According to r²SCAN, the (103) facet of LiAgTi₂N₂S₂ in Pmm2, No. 25 has a surface energy of 0.75 J/m².